Computed values

Compound & Symmetry & System & Theory & Energy difference ΔE with respect to the unstrained lattice [meV per atom] & Mean in-plane normal stress in the tension-positive convention [GPa] \\
\hline
Y4Hf3 & I4/mmm & (001) biaxial strain, ε_∥ = +3%, ε_⊥ = 0 & PET-OMat-S (machine-learned potential) & 16.14 & 2.974 \\